First-principles data

compound	system	method	remark	result
low-density amorphous structure of InGaZnO₄ at 5.53 grams per cubic centimetre	Ga atom (bonded to 4 O; 3.90 Å from the defect) at an O vacancy holding one H (charge +1; as H on metal; the missing O was bonded to 1 In and 2 Ga; nearest metals Ga at 1.8 Å, Ga at 1.8 Å, In at 2.2 Å, Zn at 3.4 Å and In at 3.4 Å)	r2SCAN	not checked against measurements; a learned potential made the glass; without the cell's charged background, about 0.2 eV higher per unit of positive charge; with the core hole its sign may differ	initial-state ΔBE(Ga 1s) vs. the Ga mean in the defect-free film -0.25 eV; initial-state ΔBE(Ga 1s) vs. the same atom without the defect 0.00 eV
methylated a-SiO₂ slab modeling SiOCH, bearing 2.8 Si-CH₃ groups and 1.4 OH groups per nm²	reaction O-H* + Si(nPr)Cl3 → O-Si(nPr)Cl2* + HCl (Si(nPr)Cl3 = trichloro(propyl)silane), supercell area of 1.45 nm²	HSE06-D3(BJ)//r2SCAN+rVV10	not checked against measurements; one patch of a glass that a learned potential made; the slab may have a lower form	E(adsorbed products) − E(separated reactants) -0.99 eV; ΔE, separated reactants → separated products -0.67 eV; by-product desorption energy 0.32 eV